crystal, space group, functional, result
CsSrMn2Cl8, P-3, r2SCAN+U+rVV10, mean Bader charge (Cs) 0.89 e; mean Bader charge (Sr) 1.63 e; mean Bader charge (Mn) 1.48 e; mean Bader charge (Cl) -0.68 e
Sr3ScTi2O9, No. 164, r2SCAN meta-GGA, mean Bader charge (Sr) 1.64 e; mean Bader charge (Sc) 2.08 e; mean Bader charge (Ti) 2.34 e; mean Bader charge (O) -1.30 e
perovskite samarium orthochromite, -, r2SCAN+U, mean Bader charge (Sm) 2.19 e; mean Bader charge (Cr) 1.85 e; mean Bader charge (O) -1.35 e
K2NdPmTe4, No. 10, r2SCAN+rVV10, mean Bader charge (K) 0.79 e; mean Bader charge (Nd) 1.78 e; mean Bader charge (Pm) 1.78 e; mean Bader charge (Te) -1.29 e
Ti3Co4In, No. 166, r2SCAN meta-GGA, mean Bader charge (Ti) 1.35 e; mean Bader charge (Co) -1.01 e; mean Bader charge (In) -0.03 e
Ba2PaWO6, Fm-3m, r2SCAN+U, mean Bader charge (Ba) 1.59 e; mean Bader charge (Pa) 2.83 e; mean Bader charge (W) 2.09 e; mean Bader charge (O) -1.35 e
CsCoF4, I4/mcm, r2SCAN+U, mean Bader charge (Cs) 0.94 e; mean Bader charge (Co) 2.00 e; mean Bader charge (F) -0.74 e
Fr2NaMoBr6, No. 225, r2SCAN+U+rVV10, mean Bader charge (Fr) 0.86 e; mean Bader charge (Na) 0.88 e; mean Bader charge (Mo) 1.57 e; mean Bader charge (Br) -0.70 e
Sc2Cu3, No. 43, r2SCAN meta-GGA, mean Bader charge (Sc) 1.51 e; mean Bader charge (Cu) -1.00 e
C19H11Cl2MnN3, P-1, r2SCAN+rVV10, mean Bader charge (Mn) 1.43 e; mean Bader charge (C) 0.16 e; mean Bader charge (N) -1.36 e; mean Bader charge (H) 0.10 e; mean Bader charge (Cl) -0.75 e
Ni3Cu2Zn4, C2/m, r2SCAN meta-GGA, mean Bader charge (Ni) -0.22 e; mean Bader charge (Cu) -0.09 e; mean Bader charge (Zn) 0.21 e
LaY2Pt, No. 62, r2SCAN meta-GGA, mean Bader charge (La) 0.84 e; mean Bader charge (Y) 0.96 e; mean Bader charge (Pt) -2.75 e
Ba7BiSe5, No. 63, r2SCAN+rVV10, mean Bader charge (Ba) 1.33 e; mean Bader charge (Bi) -1.87 e; mean Bader charge (Se) -1.46 e
LaMgFeAl2, P4/mmm, r2SCAN meta-GGA, mean Bader charge (La) 1.15 e; mean Bader charge (Mg) 1.34 e; mean Bader charge (Fe) -3.82 e; mean Bader charge (Al) 0.66 e
CdMoTeO6, P-421m, r2SCAN+rVV10, mean Bader charge (Cd) 1.40 e; mean Bader charge (Mo) 2.71 e; mean Bader charge (Te) 2.48 e; mean Bader charge (O) -1.10 e
CaMg3Ag2, No. 194, r2SCAN meta-GGA, mean Bader charge (Ca) 1.36 e; mean Bader charge (Mg) 1.27 e; mean Bader charge (Ag) -2.59 e